Simulation summary

Formula; System; Theory; Remark; Mean optical permittivity
tetragonal (P42/nmc) Hf0.5Zr0.5O2 with Ti on 6.25% of the cation sites; clamped to the polar phase's (111) plane at +3% biaxial strain, in its own lowest orientation, one quasi-random Hf15Zr15Ti2O64 cell; r²SCAN+rVV10; "not checked against measurements; the tetragonal cell is distorted, and is tetragonal only on average"; 4.91
Al-Ta co-doped m-Hf0.5Zr0.5O2 (P21/c), 12.5 cat% Al and 12.5 cat% Ta; zero stress, one Hf12Zr12Al4Ta4O64 special quasirandom structure (SQS); DFT-LDA; not checked against measurements; 5.11
Ga- and F-doped o-ZrO2 (Pca2₁), Ga on 12.5% of cation sites and F on 6.25% of anion sites; zero stress, one Zr28Ga4O60F4 special quasirandom structure (SQS); DFT (PBEsol); not checked against measurements; 5.23
La-P co-doped m-Hf0.5Zr0.5O2 (P21/c), 6.25 cat% La and 6.25 cat% P; zero stress, one Hf14Zr14La2P2O64 special quasirandom structure (SQS); DFT-LDA; not checked against measurements; 4.96
P21/c ZrO2 with 12.5% of the cations replaced by Al, charge-balanced by O vacancies at 3.12% site concentration; zero stress, one Zr28Al4O62 special quasirandom structure (SQS); r2SCAN meta-GGA; not checked against measurements; 4.64
polar orthorhombic (Pca21) Hf0.5Zr0.5O2 with Be on 6.25% of the cation sites and compensating vacancies on 3.12% of the O sites; stress-free, one quasi-random Hf15Zr15Be2O62 cell; HSE06 hybrid DFT; not checked against measurements; 4.38
aluminum and silicon co-doped monoclinic ZrO2 (P21/c) on 12.5% and 6.25% of cation sites respectively, with 3.12% of O sites vacant for charge compensation; zero stress, one Zr26Al4Si2O62 special quasirandom structure (SQS); r²SCAN+rVV10; not checked against measurements; 4.53
monoclinic (P21/c) ZrO2 with Gd on 3.12% of the cation sites and Nb on 3.12% of the cation sites; stress-free, one quasi-random Zr30GdNbO64 cell; r2SCAN meta-GGA; not checked against measurements; 4.89